First-principles data

When Al2Rh3W in P4/mmm is calculated with vdW-DF-cx, the density of states within about 0.2 eV of the Fermi energy is 0.327 states/eV per atom.

We ran MS1 on SrCaAg6 in Pmm2 (remark: doubtful: it includes the strain energy of another functional's geometry) and found that its ΔHf is -0.2 eV per atom.

When the (100) surface of LaPtAuAl2 in P4/nmm (6.6 Å film) is calculated with GAM, the density of states within about 0.2 eV of the Fermi energy is 0.855 states/eV per atom.

We ran DFT (PBEsol) on neutral Ni_Te in InNi5Te in P4/mmm (28-atom simulation cell) and found that its density of states within about 0.4 eV of the Fermi energy is 1.062 states/eV per atom, its spin polarization around the Fermi energy is -4.94 %, its net magnetic moment of the simulation cell (spin only) is 0.530 Bohr magnetons and its largest local magnetic moment (spin contribution) is 0.235 Bohr magnetons.

When a sheet of MgSnSi2O6 in R3 (1 layer) is calculated with rev-vdW-DF2 (remark: doubtful), the CBM depth below vacuum is 1.6 eV.

When the (11-20) surface plane of HgSbAs in R3m (thickness t = 7.8 Å) is calculated with DFT (PBEsol), the calculated band gap is 0.7 eV.

We ran DFT (PBEsol) on HgMgTe2 in Pmn21 (remark: doubtful) and found that its average ε∞ is 10.43 and its polarization-averaged long-wavelength refractive index is 3.230.

When a sheet of AsP in R-3m (2 layers) is calculated with r²SCAN+D3(BJ), the CBM depth below vacuum is 4.4 eV.

When Na2CdSiS4 in I-42m is calculated with hybrid DFT (HSE06), the calculated band gap is 3.6 eV.

When the (100) surface plane of PtTi2ScN in I4/mcm (thickness t = 5.7 Å) is calculated with DFT (r2SCAN), the surface formation energy is 2.0 J/m^2.

When neutral v_Si (site 6 of 7) in Si7C4Ge3 in P1 (28-atom supercell, referenced to the pure elements) is calculated with DFT (r2SCAN) (remark: doubtful: the cell, or its vacuum, may be too small for this result), the formation energy is 4.4 eV.

We ran r²SCAN+rVV10 on Ni_Ru (next to 6 Ru and 8 Ti) in Ru3Ti2Sc in P4/mmm (sublattice concentration 1/12) and found that its energy of substitution is 0.7 eV.

When neutral v_Sn (site 1 of 3) in Sn6Nb6Sr in P6/mmm (26-atom simulation cell) is calculated with r²SCAN-L, the density of states within about 0.4 eV of the Fermi energy is 0.758 states/eV per atom.

When Hf_Sc in ScSi2TaO8 in I-4 (sublattice concentration 1/4) is calculated with DSH (remark: doubtful: the k-mesh, or the interpolation on it, may be too coarse), the calculated max. energy gap near EF is 5.110 eV.

We ran MACE-MPA-0 (machine-learned potential) on AlCuPt2 in I4/mmm and found that its polycrystalline shear modulus in the Voigt-Reuss-Hill approximation is 67.88 GPa, its E_Hill is 182.6 GPa, its elastic stiffness coefficient c11 is 271.4 GPa, its elastic stiffness coefficient c12 is 157.8 GPa, its elastic stiffness coefficient c13 is 170.4 GPa and its elastic stiffness coefficient c33 is 232.6 GPa.

We ran DFT-LDA on the (010) surface plane of HgCdMgTe3 in Cm (thickness t = 4.6 Å) and found that its CBM depth below vacuum is 3.6 eV.